## bilayer of ZrSSe (S-Zr-Se from the bottom) midway between AbC AbC and AbC BcA stacking, site order: bottom to top, uppercase = anion
rev-vdW-DF2 results
remark: not checked against measurements; sensitive to the choice of valence shells
energy difference ΔE from the AbC AbC configuration: 30.07 meV per unit cell
interlayer separation measured between the facing planes of atoms: 3.115 Å